At the LDA level, the (130) AlTi<sub>3</sub>N surface (Cmcm, orthorhombic) shows an E<sub>vac</sub> − E<sub>F</sub> of 4.14 eV.
At the r²SCAN level, the (101) surface of CaPd2Cu (I4/mmm) shows an E<sub>vac</sub> − E<sub>F</sub> of 3.07 eV.
At the r2SCAN+rVV10 level, the (10-11) surface of SrGa2 (P6/mmm) shows an E<sub>vac</sub> − E<sub>F</sub> of 3.44 eV.
At the r²SCAN level, the (110) Sn<sub>2</sub>AgSb<sub>3</sub> surface (Immm, orthorhombic) shows an E<sub>vac</sub> − E<sub>F</sub> of 4.40 eV.
According to r²SCAN, the (210) Ni<sub>2</sub>Nb surface (Fd-3m, cubic) has an E<sub>vac</sub> − E<sub>F</sub> of 4.20 eV.
At the r²SCAN level, the (11-20) Ag<sub>6</sub>Pt surface (R-3m, rhombohedral) shows an E<sub>vac</sub> − E<sub>F</sub> of 4.49 eV.
At the r²SCAN level, the (100) surface of CoIr4 (I4/m) shows an E<sub>vac</sub> − E<sub>F</sub> of 5.00 eV.
According to r²SCAN, the (310) Ga<sub>9</sub>Ir<sub>3</sub>Ho<sub>2</sub> surface (Cmcm, orthorhombic) has an E<sub>vac</sub> − E<sub>F</sub> of 3.70 eV.